At the transition-state theory on ωB97M-V//r²SCAN+rVV10 level, tricarbonyl(trimethylenemethane)ruthenium adsorbed on a full inhibitor layer of 2,2,6,6-tetramethyl-3,5-heptanedione (enol) (bound by Hthd + OH* → C11H19O2* + H2O; 1.4 per nm²) on amorphous SiO2 with 4.1 OH/nm² (1.45 nm² cell, gas at 10 Pa) (remark: not checked against measurements; one patch of a glass that a learned potential made; the reference layer relaxed to a lower form; the slab has a lower form; with estimated vibrations) shows a log10 of the equilibrium fractional coverage by the intact molecule, ignoring reactions (250 °C) of -8.8.